Calculated properties

GaTe4V (space group P2/m, #10), uniaxial strain ε = -0.5% along [001] by PBE+D3(BJ) => lattice constant a 6.333 Å, lattice constant b 3.366 Å, lattice constant c 7.235 Å, density 6.835 g/cm³, mean distance to the nearest neighbour 2.714 Å, shortest distance from V to its first shell of neighbours 2.675 Å
Co2HfSi (space group P4/mmm, #123), uniaxial strain ε = +1% along [110] by GGA-PBEsol => lattice constant a 2.785 Å, lattice constant c 6.451 Å, density 10.77 g/cm³, mean distance to the nearest neighbour 2.451 Å, shortest distance from Hf to its first shell of neighbours 2.735 Å, longest distance from Hf to its first shell of neighbours 2.785 Å